First-principles data

compound & symmetry & system & method & remark & result \\
\hline
Rb$_2$CuBr$_3$ & Pnma, no. 62 & Cl substituting for Br (Cl$_{\mathrm{Br}}$) (site 1 of 3), sublattice concentration 1/24 & r2SCAN meta-GGA & - & calculated largest gap near E$_F$ 2.294 eV; calculated HOMO-LUMO gap 2.294 eV \\
Ba$_2$H$_2$BrCl$_3$ & Pm, no. 6 & - & DFT (PBEsol) & doubtful & harmonic average of the effective mass of holes over crystal directions 1.414 m₀ \\
VWGe$_4$ & C2/m, no. 12 & - & PET-MAD-S 1.6 (machine-learned potential) & without LO-TO splitting & ω$_{max}$(Γ) 281 cm-1 \\
Mg$_2$PdSn$_2$ & - & thin film exposing the (101) face, thickness ≈ 9 Å, indices referred to the ordered cell & HSE06 hybrid DFT & - & E$_{vac}$ − E$_F$ 3.8 eV \\
Mg$_6$ZnGa & Amm2, no. 38 & Cd substituting for Ga (Cd$_{\mathrm{Ga}}$), sublattice concentration 1/8 & r2SCAN meta-GGA & - & DOS near E$_F$ (about ±0.4 eV) 0.343 states/eV per atom \\
WPt6In & P4/mmm & - & r2SCAN+SOC & - & DOS near E$_F$ (about ±0.4 eV) 0.581 states/eV per atom \\
kotulskite (PdTe) & P6$_3$/mmc, no. 194 & neutral Pd vacancy (V$_{\mathrm{Pd}}$), 32-atom simulation cell, Te-rich chemical potentials & OFR2 & doubtful: it includes the strain energy of another functional's geometry & formation energy E$_f$ -0.2 eV \\
FeP$_4$ & C222$_1$, no. 20 & (001) surface plane, 10.9 Å thick layer & DFT (PBEsol) & - & specific surface energy 1.4 J/m² \\
TiTa$_2$NbC$_4$ & P4/mmm, no. 123 & (110) surface plane, 11.0 Å thick layer & mTASK & - & DOS near E$_F$ (about ±0.2 eV) 0.345 states/eV per atom \\
FePd2Ni5 & I4/mmm & - & EAM (force field) & - & C44 87.18 GPa; polycrystalline Poisson's ratio ν (Hill average) 0.340; speed of sound (longitudinal, polycrystalline) 4.763 km/s; polycrystalline transverse sound velocity 2.346 km/s; Debye characteristic temperature from elastic data 341.4 K \\
Cu3AsS4 & Pmn21 & Sb substituting for Cu (site 1 of 2), 1 in 12 & r2SCAN meta-GGA & - & unit-cell parameter a 7.640 Å; lattice constant b 6.485 Å; length of lattice vector c 6.109 Å; mean dopant-site bond length (CN = 4) 2.643 Å; relative change in volume per atom 4.516 % \\
TiPdP & Pnma, no. 62 & (001) surface plane, 7.3 Å thick layer & DFT (PBEsol) & - & E$_{vac}$ − E$_F$ 3.9 eV \\
Bi$_2$O$_2$Te & I4/mmm, no. 139 & Sn substituting for Bi (Sn$_{\mathrm{Bi}}$), sublattice concentration 1/10 & HSE06 hybrid DFT & doubtful: it includes the strain energy of another functional's geometry & substitution energy E$_{sub}$ 0.3 eV \\
Mg$_2$Zn$_4$S$_5$Se & Cm, no. 8 & neutral Mg vacancy (V$_{\mathrm{Mg}}$) (site 1 of 2), calculated in a cell of 36 atoms & r2SCAN meta-GGA & doubtful: the moment doesn't fit the electron count, so bands are partly filled on this k-mesh & calculated largest gap near E$_F$ 2.726 eV; calculated HOMO-LUMO gap 0.000 eV \\
Ti2GeSi3 & Pmm2 & - & HSE06 hybrid DFT & doubtful: it includes the strain energy of another functional's geometry & heat of formation -0.3 eV/atom \\
Pt$_3$PdNi$_4$ & P4mm, no. 99 & (110) surface plane, 5.7 Å thick layer & r2SCAN meta-GGA & doubtful & DOS near E$_F$ (about ±0.2 eV) 0.917 states/eV per atom \\
monoclinic Ba$_2$BiSbO$_6$ & - & (010) surface plane, 6.0 Å thick layer & BEEF-vdW & - & E$_{vac}$ − E$_{CBM}$ 3.1 eV \\
InCdBr3 & Pnma & Se substituting for Br (2-fold site), 1 in 24 & DFT (PBEsol) & - & substitution energy E$_{sub}$ 1.5 eV \\
GaAl$_2$PSb$_2$ & Cm, no. 8 & (010) surface plane, 4.2 Å thick layer & r2SCAN+D3(BJ)-ATM & - & calculated VBM–CBM gap 1.8 eV \\
Sc3PtNi2 & P4/mmm & (101) surface, 12.0 Å film & HSE06 hybrid DFT & - & DOS near E$_F$ (about ±0.2 eV) 0.455 states/eV per atom \\
IrCo6Ni5 & Immm & (001) surface, 5.2 Å film & DFT (PBEsol) & - & DOS near E$_F$ (about ±0.2 eV) 1.723 states/eV per atom; degree of spin polarisation around E$_F$ -61.36 %; largest on-site spin moment 1.897 μ_B \\
Hf3Pd4Si4 & Immm & Ge substituting for Si (next to 6 Hf, 2 Pd and 1 Si), 5% Ge & HSE06 hybrid DFT & - & DOS near E$_F$ (about ±0.4 eV) 0.225 states/eV per atom \\
WAl$_4$ & Cm, no. 8 & Pb substituting for Al (Pb$_{\mathrm{Al}}$) (site 4 of 7), sublattice concentration 1/24 & BEEF-vdW & - & DOS near E$_F$ (about ±0.4 eV) 0.272 states/eV per atom \\
CdZnGeO$_4$ & I2$_1$2$_1$2$_1$, no. 24 & neutral Ge self-interstitial (Ge$_{\mathrm{i}}$), 28-atom cell, μ$_i$ = μ$_i$(pure element) & vdW-DF-cx & doubtful: it includes the strain energy of another functional's geometry & formation energy E$_f$ 2.5 eV \\